Simulation summary

Calculations on the NV defect (q = −1) in 3C-SiC with one Ge atom in a back position and strain components of 0%, +1% and −1% with VASP (PBE) yield a zero-field splitting D of 1565 MHz, a contact coupling a of ¹³C at C1 of 50.3 MHz and a dipolar coupling b of ¹³C at C1 of 22.7 MHz.
Calculations on VV⁰ in 3C-SiC with side Ge and back Ge at (0, +2, −2)% strain with PBE spin-spin tensor yield a zero-field splitting D of 1409 MHz.